Calculated properties

Sn₂In₆Mg (P-3m1) by LDA (remark: without LO-TO splitting) => highest phonon wavenumber at q = 0 (without LO–TO splitting) 144 cm^-1
Al₂Zn₂Ca (I4/mmm) by MACE-MPA-0 (machine-learned potential) => isotropic shear modulus μ (Hill approximation) 31.99 GPa, isotropic Young's modulus in the Voigt–Reuss–Hill (VRH) scheme 80.97 GPa, elastic stiffness constant C11 85.37 GPa, elastic stiffness constant C12 33.10 GPa, elastic stiffness constant C13 45.42 GPa, elastic stiffness constant C33 107.2 GPa